Task: estimate the r2SCAN+rVV10 result for a Cl atom (bonded to P, and to Rh of the surface) of intact adsorbed PCl3 on bare Rh(111) (coverage 1.01 per nm²) (remark: at best metastable, as a reacted form is lower).
Answer: bond length d(Cl-P) 2.16 Å, adsorbate–substrate bond distance d(Cl–Rh) 2.49 Å and Δz above the uppermost heavy atom of the adsorbate-free surface 2.6 Å